[PET-OMat-S (machine-learned potential)] W2MnPtNi2 in P4mm (remark: not the ground state): formation energy from the elements = -0.02 eV per atom
[r²SCAN] KBiSe₂ in P4/mbm, No. 127, keeping the KAuSe₂ lattice: near-Fermi-level density of states (DOS, window half-width ≈ 0.2 eV) = 0.564 states/eV per atom, second-order elastic constant C11 = 53.20 GPa, second-order elastic constant C12 = 4.16 GPa, second-order elastic constant C13 = 5.82 GPa, second-order elastic constant C33 = 90.82 GPa, second-order elastic constant C44 = -8.34 GPa